DFT results

At the rev-vdW-DF2 level, the reaction IrCl3* + Si* → IrCl2* + SiCl* on Ir(111) (remark: the barrier may be too low, as DFT didn't follow the whole path) shows an Ir–Cl distance in the transition state, breaking bond of 2.38 Å, a r(Cl···Si) of the newly forming bond in the transition structure of 2.77 Å, an abs(ν_imag) at the TS, rigid slab of 94 cm⁻¹, a total net Bader charge of the adsorbed species in the TS geometry of 0.39 e and a ZPE(TS) − ZPE(reactant state) of -0.01 eV.